DFT results

crystal	space group	system	lab value	method	remark	computed band gap [eV]
trigonal BaH2In2	P-3m1, trigonal	-	-	r2SCAN	-	0.00
tetragonal HfN2Sc	P4/mmm, tetragonal	-	-	GAM	-	0.00
tetragonal Be2P4SiSn	I-4, tetragonal	-	-	PBEsol	-	0.76
orthorhombic ordered GaAs0.25Sb0.75	Pmm2, orthorhombic	-	GaAs0.25Sb0.75 (alloy, F-43m): band gap = 0.68 eV (polycrystal, 300 K, optical)	r²SCAN50	doubtful	2.78
rhombohedral Bi2S2Se	R-3m, rhombohedral	+0.8% [1-100] uniaxial strain	-	CAM-B3LYP	-	4.11
monoclinic indium tantalate	C2/m, monoclinic	+1.5% [010] uniaxial strain	-	HSE06	-	5.18
hexagonal B2GeSnV4	P-6m2, hexagonal	-	-	HSE06	-	0.00
wurtzite boron phosphide	-	-1.6% [11-20] uniaxial strain	unstrained BP (adamantine, F-43m): band gap = 2.0 eV (300 K)	HSE06	-	1.60